Task: estimate the r²SCAN+rVV10 result for GaSr2GeP [No. 11].
Answer: gap slope with pressure -39.7 meV/GPa, calculated gap slope with log volume 1.56 eV, calculated least direct gap slope with log volume 1.53 eV and hydrostatic bulk modulus 39.3 GPa

Task: estimate the r²SCAN+rVV10 result for TcRb2Br5F [No. 107].
Answer: electron density of states mass 11 m_e, effective density of conduction states at 300 K 8.8e+20 per cm³, distance to the next conduction band of its spin 0.12 eV, hole mass 3.1 m_e, hole density of states mass 4.4 m_e and effective density of valence states at 300 K 2.3e+20 per cm³

Q: What does r²SCAN+rVV10 give for NaAuBr4·2H2O [Pnma]?
A: The shear modulus is 6.8 GPa, the Young's modulus is 18.1 GPa, the Poisson ratio is 0.33, the density is 4.43 g/cm³, the hydrostatic bulk modulus is 17.3 GPa and the universal anisotropy index is 3.0.

Experiment gives TiN (NaCl type, Fm-3m) a formation enthalpy of -336 kJ/mol (298 K).
Task: estimate the DFT-r2SCAN result for TiN [R3m].
Answer: energy of formation -1.8 eV/atom